Simulation summary

Crystal & Case & Functional & Remark & Mo 3d5/2 core-electron binding energy (CEBE) from E$_F$ on a scale anchored to one measured line [eV] & Mo 3d5/2 binding energy shift relative to the substrate peak [eV] \\
\hline
bare Mo(110) slab & surface Mo atom (bonded to 10 Mo, and to Ge of the adsorbate; 0.1 Å above the adsorbate-free surface's top heavy atom) beside reacted GeH4 (split into GeH (on Mo) and 3 × H (on Mo)), surface coverage 0.89 nm⁻² & PBEsol ΔSCF on r2SCAN+rVV10 geometries & its lab check passed, but had no case like this; other products may be lower & 227.75 & -0.15 \\